compound  symmetry  functional  remark  result
Sr5Si6  Cmmm  r²SCAN  -  volume 26.3 Å³ per atom
GaCr(BO3)2  R-3  r²SCAN+U  -  magnetisation 0.41 T
ZrNiCuAl  F-43m  r²SCAN  metallic, and in good metals electrons carry most of the heat  electronic thermal conductivity by Wiedemann Franz at 300 K 18 W/(m K); bulk over shear modulus 2.76; longitudinal sound speed 5.74 km/s; transverse sound speed 2.84 km/s; mean sound speed 3.19 km/s; Debye temperature 389 K; minimum lattice thermal conductivity 1.1 W/(m K)
La2InSi2  Pbam  r²SCAN  metallic, and in good metals electrons carry most of the heat  bulk over shear modulus 1.65; longitudinal sound speed 4.46 km/s; transverse sound speed 2.58 km/s; mean sound speed 2.86 km/s; Debye temperature 289 K; minimum lattice thermal conductivity 0.62 W/(m K)